DFT results

## Mg3IrAu2 in P4/mmm
r2SCAN meta-GGA results
average volume per atom: 17 Å³/atom

## tetragonal Sr2HFCl2 in P-4m2, No. 115, neutral strontium vacancy defect, 24-atom supercell
WC results
remark: doubtful: differences from other cells or methods may come from unequal k-meshes, smearings or other settings
maximum local spin moment: 0.236 μ_B

## Y5P4S in I4/m
r2SCAN meta-GGA results
ΔEf: -2.0 eV/atom

## orthorhombic TaRhP in Pnma, No. 62
HISS results
average DOS within approximately ±0.4 eV of the Fermi level: 0.399 states/eV per atom

## monoclinic SrCuInSe3(010) surface in P21/m, No. 11, d_slab = 8.1 Å
HSE06 hybrid DFT results
mean nearest-neighbour (NN) spacing: 2.566 Å
slab thickness between the outermost nuclei: 8.318 Å
min. internuclear distance: 2.357 Å

## trigonal Mg2Ga in P31c, No. 159, cadmium at the gallium position (site 1 of 2), 1-in-18 replacement
DFT (PBEsol) results
substitution energy E_sub: 0.3 eV

## trigonal BaCa2P2 in P-3m1, No. 164, neutral barium vacancy defect, 45-atom supercell
r2SCAN meta-GGA results
mean outward relaxation of the nearest neighbours around the defect: 0.135 Å
max. displacement of host atoms: 0.135 Å

## Y4Ag in I4/mmm, (101) surface, 10.4 Å film
r2SCAN meta-GGA results
work function: 2.8 eV

## orthorhombic CuGeNO(010) surface in Pmc21, No. 26, d_slab = 13.5 Å
r2SCAN+D3(BJ) results
remark: doubtful: it includes the strain energy of another functional's geometry
γ_surf: 1.6 J/m^2

## tetragonal Cu5Zn2Al(100) surface in I4/mmm, No. 139, d_slab = 7.4 Å
r2SCAN meta-GGA results
γ_surf: 1.6 J/m^2

## A15 Nb3Au, neutral gold vacancy defect, supercell size: 32 atoms, chemical potential limit: Au-rich
optB88-vdW results
remark: doubtful: it includes the strain energy of another functional's geometry
formation energy E_f: 3.2 eV

## rhombohedral Fe3Ga2 in R-3m, No. 166
OFR2 results
total magnetic moment per atom: 1.3 μB per atom